First-principles data

Formula  Space group  Case  Functional  Remark  Result
amorphous gallium-zinc oxide (1:1 Ga:Zn)  -  O atom (bonded to 2 Ga and 2 Zn; 3.61 Å from the defect) at an O vacancy (charge +2; the missing O was bonded to 2 Ga and 2 Zn; nearest metals Ga at 2.5 Å, Zn at 2.6 Å, Zn at 3.0 Å, Ga at 3.1 Å and Zn at 3.1 Å)  HSE06 on r²SCAN geometries  such values missed their lab check; a learned potential made the glass  C_Q(¹⁷O) -3.40 MHz
amorphous SiO2 with 4.1 OH per nm²  -  reaction O-[C3H9Si]* + Hf(OiPr)4 → O-Hf(OiPr)3* + [C3H9Si]OiPr (Hf(OiPr)4 = tetraisopropoxohafnium) at a full inhibitor layer of (dimethylamino)trimethylsilane (bound by SiMe3(NMe2) + H* → SiC3H9* + C2H7N; 2.8 per nm²), 1.45 nm² cell, gas at 10 Pa  transition-state theory on ωB97M-V//r²SCAN+rVV10  not checked against measurements; an unconfirmed saddle; one patch of a glass that a learned potential made; the slab has a lower form; with estimated vibrations  log10 k_fwd (k_fwd in s⁻¹, adsorbed reactant) at 250 °C -8.0
reaction cyclo[CH2CH2CHCHCH]* → CpH* + H* on Ni/Si-terminated NiSi(010) (axes b < a < c)  -  -  rev-vdW-DF2  -  C-H bond length in the transition state (breaking bond) 1.46 Å; magnitude of the TS imaginary frequency with the slab atoms held fixed 780 cm-1; net atomic Bader charges summed over the adsorbate in the transition state -1.28 e; ZPE difference between transition state and initial state -0.13 eV
reactant complex of the gas-phase ligand exchange RhCl(CO)2 + Al(N(CH3)2)3 → Rh(N(CH3)2)(CO)2 + Al(N(CH3)2)2Cl  -  multiplicity: singlet  PW6B95-D3(BJ)//ωB97X-D3(BJ)  not checked against measurements  enthalpy relative to the separated reactants at 298 K -159.6 kJ/mol
atomic P adlayer on Ir(111)  -  slab area 1.03 × 10⁻¹⁴ cm² per cell  r²SCAN+rVV10//rev-vdW-DF2  -  adlayer formation energy per adsorbate at 13.6/nm², with gaseous PH₃ and H₂ as reference states -1.28 eV; adlayer formation energy per adsorbate at 15.5/nm², with gaseous PH₃ and H₂ as reference states -1.02 eV; adlayer formation energy per adsorbate at 17.4/nm², with gaseous PH₃ and H₂ as reference states -0.83 eV
Si(100)-(2×1), with one H on each dimer atom  -  one impact of a neutral 25 eV Ar atom, incident along the normal, on a line that passes 0.35 Å from H 1.4 Å above the top and 0.28 Å from Si at the top, slab at 0 K, depths below the host's highest atom, negative above it  r²SCAN molecular dynamics  one trajectory, not a mean  kinetic energy of the projectile at t = 34.7 fs 5.42 eV; kinetic energy of the projectile at t = 56.9 fs 0.87 eV; kinetic energy of the projectile at t = 116.4 fs 0.91 eV; kinetic energy of the projectile at t = 182.6 fs 0.34 eV; kinetic energy of the projectile at t = 291.3 fs 0.80 eV; kinetic energy of the projectile at t = 353.5 fs 0.81 eV
uncovered amorphous Al₂O₃ surface  -  reaction Al(Me2amd)* + H(Me2amd)(g) → Al(Me2amd)2* + H* (on O) (Me2amd = N,N'-dimethylacetamidinate) at a top Al atom (originally bonded to 3 O), periodic surface cell, 1.11 nm² in area  r²SCAN+rVV10  not checked against measurements; a state may be metastable; crowded by its periodic images; one patch of a glass that a learned potential made  energy of reaction for ligand uptake -1.36 eV
H-terminated Ge(100)-(2×1) with one H per dimer atom  -  reaction Ge-H* + Hf(NMe2)4 → Ge-Hf(NMe2)3* + HNMe2 (ligand exchange on a hydrogen-ended surface), slab model with a 1.28 nm² lateral cell  ωB97M-V//r²SCAN+rVV10  not checked against measurements  Ea from the adsorbed state 0.53 eV; apparent barrier referenced to separated reactants -0.27 eV; Eb,rev referenced to the adsorbed products 0.71 eV; overall barrier height, largest energy difference between any state and a later, higher one, counting desorption 0.53 eV
copper vacancy on the (210) face of fcc copper  -  non-reconstructed surface  r2SCAN  not checked against measurements; this ideal face wouldn't be stable in equilibrium  Vineyard pre-exponential factor of the jump rate along [001] 32 THz; modulus of the imaginary normal-mode frequency at the saddle-point configuration, jump along [001] 1.8 THz
gaseous SnHEt3  -  name: triethylhydridotin  binary-encounter-Bethe (BEB) theory on Hartree-Fock orbitals with an ωB97M-V threshold  not checked against measurements  electron-impact ionization rate constant (Maxwellian EEDF, Te = 2 eV) 6.4e-16 m³/s; electron-impact ionization rate constant (Maxwellian EEDF, Te = 3 eV) 4.8e-15 m³/s; electron-impact ionization rate constant (Maxwellian EEDF, Te = 5 eV) 3e-14 m³/s; electron-impact ionization rate constant (Maxwellian EEDF, Te = 10 eV) 1.5e-13 m³/s
H interstitial at the Σ5 (210)[001] symmetric tilt grain boundary in CsCl-type NiAl  -  0.73 nm² per solute atom  PBEsol  not checked against measurements  minimum segregation energy over all sites, referenced to an interstitial site in bulk NiAl (negative = attractive) -0.66 eV
dissociative electron attachment to gas-phase Mg(SiH₃)₂ producing Mg(SiH₃)⁻ and SiH₃  -  -  PBE0-D3(BJ)//ωB97X-D3(BJ)  not checked against measurements  thermochemical threshold Eth(0 K) 1.21 eV
amorphous phase of In-Ga-Zn-O with 2:2:1 cation stoichiometry  -  Zn atom (neighbours O at 1.88, 1.94, 2.01 and 2.03 Å; nearest metal In at 2.92 Å; 2.66 Å from the defect) at interstitial H (charge +1; as a hydroxyl; nearest metals Ga at 2.3 Å, Ga at 2.4 Å, Ga at 2.6 Å, Zn at 2.7 Å and In at 2.7 Å)  HSE06 on r²SCAN geometries  such values missed their lab check; a learned potential made the glass  nuclear quadrupole coupling constant C_Q of ⁶⁷Zn -27.6 MHz; asymmetry parameter of the nuclear quadrupole interaction 0.34
tungsten silicide  I4/mmm, tetragonal  C11b crystal, (110)[11̄1] shear loading, hydrostatic confining pressure held at 8 GPa, other stresses relaxed, stress and strain exclude the hydrostatic preload  r2SCAN  -  strain along the plane normal under 1.4% shear 0.0 %; strain along the plane normal under 3.5% shear 0.1 %; strain along the plane normal under 7% shear 0.4 %; strain along the plane normal under 10.5% shear 0.8 %; strain along the plane normal under 14% shear 1.4 %; strain along the plane normal under 17.5% shear 2.1 %
amorphous HfO2 with 6.7 OH per nm²  -  surface Hf atom (bonded to 6 O, and to Cl of the adsorbate; 3.3 Å below the adsorbate-free surface's top heavy atom) beside intact adsorbed BCl3, coverage 0.84 per nm²  r²SCAN on r²SCAN+rVV10 geometries  one small patch, and a learned potential made the glass; a bond of the surface opens  ground-state Bader charge of Hf 2.61 e; Bader charge of Hf with the core hole (hole charge included) 2.74 e
amorphous silicon nitride with 20 at.% incorporated H (SiN:H, simulated as Si₄₄N₆₂H₂₆)  -  one NO molecule, lowest-energy site in one cell, centered 2.2 Å from the nearest atom of the pristine glass, shortest contact N–H 2.25 Å  PBE0-D3(BJ) on r²SCAN+rVV10 geometries  not checked against measurements; the glass is a bond-switching model; the search can miss sites where the gas takes an electron or reacts  gas insertion energy E_ins (w.r.t. the free gas, negative for binding) -0.05 eV